Computed values

amorphous In-Ga-Zn-O (In:Ga:Zn = 5:1:6), Zn atom (bonded to 4 O; 3.09 Å from the defect) at an O vacancy holding one H (charge +1; as H on metal; the missing O was bonded to 1 In and 2 Zn; nearest metals Zn at 1.9 Å, Zn at 2.0 Å, In at 2.3 Å, Zn at 2.8 Å and Zn at 3.1 Å) by r2SCAN (remark: such values missed their lab check; a learned potential made the glass; includes a lasting rearrangement of the glass) -> ⁶⁷Zn quadrupole coupling C_Q (eQV_zz/h) 21.8 MHz, EFG asymmetry parameter η 0.44